Simulation summary

dissociation of adsorbed CH3C(O)CHCHCHC into adsorbed CH2C(O)CHCHCHC and H on Rh(211) by r2SCAN+rVV10//rev-vdW-DF2 (remark: the same calculation in rev-vdW-DF2 missed its lab check; the slab's lower magnetic state isn't used) => activation barrier from the adsorbed reactant 0.57 eV
MgO (magnesium monoxide) (Fm-3m, No. 225), Nb substituting for Mg, neutral, 3 unpaired electrons, 1e20 defects/cm³ by HSE06 (partly with r2SCAN force constants) + T-matrix and Boltzmann transport (remark: the same calculation in r2SCAN missed its lab check; leaves out scattering by the defect's spin or reorientation) => lattice thermal conductivity at 300 K (free paths limited by boundaries to 20 nm) 16.7 W/(m K), lattice thermal conductivity at 300 K (free paths limited by boundaries to 100 nm) 25.2 W/(m K), lattice thermal conductivity at 300 K (free paths limited by boundaries to 1000 nm) 33.1 W/(m K)
LiCu2Si (Fm-3m, No. 225) by PBEsol + Boltzmann transport (remark: the same calculation in r2SCAN missed its lab check) => phonon-limited resistivity at 295 K 5.13 μΩ cm, phonon-limited resistivity at 373 K 6.70 μΩ cm, phonon-limited resistivity at 673 K 12.6 μΩ cm
the gas-phase dissociative electron attachment e⁻ + HfCpMe3 → HfMe3⁻ + Cp by PBE0-D3(BJ)//ωB97X-D3(BJ) (remark: not checked against measurements) => thermochemical threshold energy at 0 K 4.19 eV
SiO2 on (001)-oriented Si, Si atom (bonded to 1 F at 1.59 Å, 1 O at 1.62 Å and 2 Si at 2.32 to 2.33 Å; bonded to the added F; 1.3 Å into the Si from the interface) at a Si dangling bond (backed by two Si and one O) with added F (charge 0; 0.7 Å into the Si from the interface) in a stack by PBEsol ΔSCF on HSE06 geometries (remark: atoms' shifts narrowly missed their lab check; one small model of the interface; the frozen core made Si's shifts 12% too large in test molecules) => core-level Si 2p binding-energy shift (relative to the mean line inside the Si without the defect) 1.63 eV, initial-state part of the Si 2p shift (relative to the mean line inside the Si without the defect) 0.87 eV, final-state (screening) part of the Si 2p shift (relative to the mean line inside the Si without the defect) 0.76 eV
Ru (0001), bare, reaction RuO4 → RuO3* + O* at a full inhibitor layer of butylphosphonic acid (bound by BuPO3H2 → PC4H10O3* + ½ H2; 5.7 per nm²), 1.57 nm² cell, gas at 10 Pa by transition-state theory on optB88-vdW//r2SCAN+rVV10 (remark: not checked against measurements; each molecule is taken to wait as the bound ion; from a constrained structure, not a true saddle; includes a rearrangement of the surface; other bonds change too; the adsorbed precursor is ionized, so this holds only at about one per cell; the inhibitors move aside, over an unknown barrier; the reference layer relaxed to a lower form; the top may be a constrained point on the way into the layer; with estimated vibrations) => log10 of the net rate per site in s⁻¹, ignoring competing reactions (150 °C) -22.1, log10 of the net rate per site in s⁻¹, ignoring competing reactions (250 °C) -16.5, log10 of the net rate per site in s⁻¹, ignoring competing reactions (350 °C) -13.7
monoclinic HfO2(010) between TiN(001) electrodes with 7.5 more O per nm², O atom (bonded to 1 Ti at 1.96 Å and 2 Hf at 2.14 to 2.17 Å; 2.8 Å from the defect's centre; 1.9 Å into the monoclinic HfO2(010) from the electrode's outer plane) at an N vacancy (in the electrode's outer plane) in a stack by r²SCAN (remark: one small model of the interface; includes a wider rearrangement of the stack; atoms move off their sites) => Bader charge of O (ground state) -1.32 e, gain of electrons on the atom with a core hole (in the bands within about 1 eV of the Fermi level) 0.00
a free-standing (110) film of 12 cation layers cut from zinc blende (F-43m) AlN, indexed on a 4.4 × 4.4 × 4.4 Å cell, bare by HSE06 on r2SCAN+rVV10 geometries (remark: not checked against measurements) => surface energy (mean of both faces) 2.45 J/m², energy relative to the bulk wurtzite (P63mc) phase 395.0 meV per cation, energy of the crystal that it was cut from relative to the bulk wurtzite (P63mc) phase 51.5 meV per cation, magnitude of the difference between its faces' vacuum levels 0.00 eV
isolated Ir⁰–Au⁰ atom pair, lowest electronic state found, the interaction energy over the bare nuclei's repulsion by scalar-relativistic r2SCAN (remark: not checked against measurements; lacks spin-orbit coupling, which matters here) => screening function (2 Å apart) 7.16e-06, screening function (2.2 Å apart) -4.77e-05, screening function (2.4 Å apart) -6.78e-05
SiH2I adsorbate on a Ni/Si-terminated NiSi(010) slab (bulk axes b < a < c) by rev-vdW-DF2 => net Bader charge on the adsorbate -0.12 e, work function change on adsorption (one adsorbate per 1.16 nm²) -0.27 eV, highest harmonic wavenumber of the adsorbate 2141 cm-1
wurtzite AlN containing 8.33 at.% lutetium relative to total cations, (0001) film at -2% biaxial strain, one quasi-random Al44Lu4N48 cell by r2SCAN+rVV10 => mean Born effective charge of Al (perpendicular to c) 2.55 e, mean Born effective charge of Al (along c) 2.69 e, mean Born effective charge of Lu (perpendicular to c) 2.85 e, mean Born effective charge of Lu (along c) 3.00 e, mean Born effective charge of N (perpendicular to c) -2.58 e, mean Born effective charge of N (along c) -2.71 e
a-SiO2 surface, OH coverage 4.1 nm⁻², reaction O-H* + SiH3(NiPr2) → O-SiH3* + HNiPr2 (first ligand exchange), 1.45 nm² cell by RPBE//r2SCAN+rVV10 (remark: not checked against measurements; one patch of a glass that a learned potential made; the reference surface relaxed to a lower form) => adsorption energy before reaction (negative if bound) 0.32 eV, reaction energy (from the separated reactants to the separated products) -0.69 eV, reaction energy (from the separated reactants to the separated products, at the best site found) -0.69 eV, reaction energy (from the separated reactants to the adsorbed products, before desorption) 0.22 eV, desorption energy of the gaseous product -0.91 eV